compound  symmetry  system  functional  result
yttrium indium gallium nitride (Y2In2GaN5)  R-3m, no. 166  -2.25% biaxial strain in the (10-10) plane  CHGNet 0.3.0 (machine-learned potential)  softest optical mode frequency at q = 0 (negative if unstable) -119.9 cm^-1
MgHgGe2As4  I-4, no. 82  -2.4% uniaxial strain along [001]  DFT (r2SCAN)  theoretical energy gap 0.30 eV
Ga3AsBi2  Cmc21  -  DFT (r2SCAN)  crystal density 6.784 g/cm^3; mean NN distance 2.560 Å; unit-cell parameter a 4.309 Å; lattice parameter b 22.43 Å; c-axis lattice parameter 7.113 Å; average Bi-site bond length (4 nearest neighbors) 2.730 Å
nickel tantalum phosphide (NiTaP2)  P63/mmc, no. 194  -  DFT (r2SCAN)  crystal density 8.970 g/cm^3; mean NN distance 2.355 Å; unit-cell parameter a 3.368 Å; c-axis lattice parameter 11.36 Å; average Ta-site bond length (8 nearest neighbors) 2.608 Å
AgGa2S3I  Cm  -  MACE-MPA-0+D3(BJ) (machine-learned potential)  G_VRH 17.69 GPa; Hill Young's modulus EH 46.66 GPa; Poisson's ratio from the Hill-averaged bulk and shear moduli 0.319; longitudinal sound velocity vl (polycrystalline) 3.808 km s⁻¹; transverse elastic wave velocity in the polycrystal 1.965 km s⁻¹; θD from elastic constants 226.0 K
Cd4SSeTe2  R3m, no. 160  +0.5% biaxial strain in the (0001) plane  Stillinger-Weber (force field)  total energy per atom referenced to zero strain 0.450 meV/atom; mean in-plane stress σ∥ (positive = tensile) 0.475 GPa
TaNO  C2/m, no. 12  -2.4% biaxial strain in the (001) plane, other dimensions held  AM05  total energy per atom referenced to zero strain 28.45 meV/atom; mean in-plane stress σ∥ (positive = tensile) -14.65 GPa
magnesium cadmium zinc oxide (MgCdZn4O6)  P3m1, no. 156  -  DFT (r2SCAN)  mh* (harmonic average over directions) 0.863 m_0
Ga3AlPAs3  R3m, no. 160  at 4 GPa  DFT (r2SCAN)  volume 21.1 Å³ per atom
Pb5SSe3Te  I4mm  -1.5% uniaxial strain along [001]  DFT (r2SCAN)  total energy per atom referenced to zero strain 1.202 meV/atom; axial stress under uniaxial loading (tensile positive) -0.828 GPa
Ac2SH4  R-3m  -  DFT (r2SCAN)  static εr 13.1
InAl3N2As2  P3m1, no. 156  +0.5% biaxial strain in the (11-20) plane  DFT (PBEsol)  volume 17.5 Å³ per atom
calcium gold copper phosphide (Ca2AuCuP2)  P-6m2, no. 187  -  DFT (r2SCAN)  volume 19.7 Å³ per atom
CsRbScInO4  P2/m, no. 10  -  SevenNet-0 (machine-learned potential)  bulk modulus K 87 GPa
nickel iron zinc nitride (NiFe2ZnN)  P4/mmm, no. 123  -  MACE-MPA-0 (machine-learned potential)  G_VRH 70.98 GPa; Hill Young's modulus EH 185.3 GPa; C11 255.2 GPa; C12 116.3 GPa; C13 108.0 GPa; C33 252.2 GPa
ordered YSe0.5S0.5  R3m, no. 160  -  DFT (r2SCAN)  volume 22.7 Å³ per atom